We ran DD-PBE0 on HSE06 geometries on a complex of lanthanum incorporated on the aluminum sublattice and gallium incorporated on the aluminum sublattice in alpha-Al<sub>2</sub>O<sub>3</sub> (space group R-3c, no. 167) (charge -1, spin 1/2, about C1 symmetry, nucleus: O with 2 Al at 1.79 to 1.90 Å, 1 Ga at 2.12 Å and 1 La at 2.13 Å, 2.12 Å from the atom with the most spin) (remark: this charge is never the stable one) and found that its a<sub>iso</sub>(¹⁷O) is -40.7 MHz, its uniaxial hyperfine constant b of the oxygen-17 nucleus (A∥ = a + 2b) is -6.98 MHz, its eQV_zz/h at the ¹⁷O nucleus is 3.75 MHz and its net unpaired spin inside the atomic Voronoi polyhedron is 0.046 electrons.
When a complex of an oxygen vacancy and tantalum incorporated on the zirconium sublattice in m-ZrO<sub>2</sub> (charge 0, spin 1/2, on the O site with 4 Zr at a mean 2.21 Å, about C1 symmetry, nucleus: O with 4 Zr at 2.11 to 2.34 Å, 3.89 Å from the atom with the most spin) is calculated with r2SCAN on HSE06 geometries (remark: in a test radical the isotropic part was over 25% off the all-electron value), the a<sub>iso</sub>(¹⁷O) is -4.11 MHz and the uniaxial hyperfine constant b of the oxygen-17 nucleus (A∥ = a + 2b) is -2.28 MHz.
We ran r2SCAN on HSE06 geometries on S on O's site next to a vacancy of Hf in monoclinic HfO2 (space group P21/c) (charge -1, spin 1/2, on the O site with 3 Hf at a mean 2.08 Å, about C1 symmetry, nucleus: O with 2 Hf at 1.96 to 1.98 Å, 2.37 Å from the atom with the most spin) (remark: this charge is never the stable one; in a test radical the isotropic part was over 25% off the all-electron value) and found that its a<sub>iso</sub>(¹⁷O) is -84.1 MHz and its uniaxial hyperfine constant b of the oxygen-17 nucleus (A∥ = a + 2b) is -30.8 MHz.
When S on O's site next to a vacancy of Zn in wurtzite ZnO (space group P63mc) (charge +1, spin 1/2, about C1 symmetry, nucleus: O with 4 Zn at 1.92 to 1.99 Å, 3.15 Å from the atom with the most spin) is calculated with DD-PBE0 on HSE06 geometries, the a<sub>iso</sub>(¹⁷O) is -6.34 MHz, the uniaxial hyperfine constant b of the oxygen-17 nucleus (A∥ = a + 2b) is -3.56 MHz, the eQV_zz/h at the ¹⁷O nucleus is -0.44 MHz and the net unpaired spin inside the atomic Voronoi polyhedron is 0.020 electrons.
We ran DD-PBE0 on HSE06 geometries on a complex of sulfur incorporated on the oxygen sublattice and gallium incorporated on the silicon sublattice in α-quartz SiO<sub>2</sub> (space group P3<sub>2</sub>21, no. 154) (charge +2, spin 1/2, about C1 symmetry, nucleus: O with 1 S at 1.58 Å and 1 Si at 1.74 Å, 1.58 Å from the atom with the most spin) and found that its a<sub>iso</sub>(¹⁷O) is -28.1 MHz, its uniaxial hyperfine constant b of the oxygen-17 nucleus (A∥ = a + 2b) is -30.2 MHz, its eQV_zz/h at the ¹⁷O nucleus is -10.2 MHz and its net unpaired spin inside the atomic Voronoi polyhedron is 0.161 electrons.
When iron incorporated on the lanthanum sublattice in A-type La<sub>2</sub>O<sub>3</sub> (charge 0, spin 5/2, about C3v symmetry, nucleus: O with 1 Fe at 1.90 Å and 3 La at 2.51 to 2.59 Å, 1.9 Å from the atom with the most spin, mean of 3 alike) is calculated with r2SCAN on HSE06 geometries (remark: in a test radical the isotropic part was over 25% off the all-electron value), the a<sub>iso</sub>(¹⁷O) is -11.8 MHz and the uniaxial hyperfine constant b of the oxygen-17 nucleus (A∥ = a + 2b) is -1.20 MHz.
We ran DD-PBE0 on HSE06 geometries on Al on Ge's site next to Si on Ge's site in alpha-quartz GeO2 (space group P3121) (charge +1, spin 1, about C1 symmetry, nucleus: O with 1 Si at 1.70 Å and 1 Al at 1.82 Å, 2.87 Å from the atom with the most spin) and found that its a<sub>iso</sub>(¹⁷O) is -28.1 MHz, its uniaxial hyperfine constant b of the oxygen-17 nucleus (A∥ = a + 2b) is -63.7 MHz, its eQV_zz/h at the ¹⁷O nucleus is -13.9 MHz and its net unpaired spin inside the atomic Voronoi polyhedron is 0.841 electrons.
When zinc incorporated on the titanium sublattice in rutile (TiO<sub>2</sub>) (charge -1, spin 1/2, about Cs symmetry, nucleus: O with 3 Ti at 1.91 to 2.04 Å, 2.77 Å from the atom with the most spin, mean of 2 alike) is calculated with r2SCAN on HSE06 geometries (remark: this charge is never the stable one; in a test radical the isotropic part was over 25% off the all-electron value), the a<sub>iso</sub>(¹⁷O) is -4.26 MHz and the uniaxial hyperfine constant b of the oxygen-17 nucleus (A∥ = a + 2b) is -4.30 MHz.
We ran HSE06 hybrid DFT on Fe on Y's site in cubic Y2O3 (space group Ia-3) (charge -2, spin 3/2, on the Y site with 6 O at a mean 2.28 Å, about C1 symmetry, nucleus: O with 1 Fe at 2.14 Å and 3 Y at 2.22 to 2.28 Å, 2.14 Å from the atom with the most spin) and found that its a<sub>iso</sub>(¹⁷O) is -3.70 MHz, its uniaxial hyperfine constant b of the oxygen-17 nucleus (A∥ = a + 2b) is 1.04 MHz, its eQV_zz/h at the ¹⁷O nucleus is -1.66 MHz, its electric field gradient asymmetry parameter is 0.50, its net unpaired spin inside the atomic Voronoi polyhedron is 0.014 electrons and its net s-electron spin within the atom's projector augmented-wave sphere is 0.001 electrons.
When tungsten incorporated on the hafnium sublattice in HfZrO<sub>4</sub> (space group Pc, no. 7) (polar orthorhombic phase, Hf and Zr in alternate (001) planes, charge +1, spin 1/2, about C1 symmetry, nucleus: O with 1 W at 2.06 Å, 2 Zr at 2.17 to 2.32 Å and 1 Hf at 2.28 Å, 2.06 Å from the atom with the most spin) is calculated with r2SCAN on HSE06 geometries (remark: in a test radical the isotropic part was over 25% off the all-electron value), the a<sub>iso</sub>(¹⁷O) is -3.52 MHz and the uniaxial hyperfine constant b of the oxygen-17 nucleus (A∥ = a + 2b) is -4.73 MHz.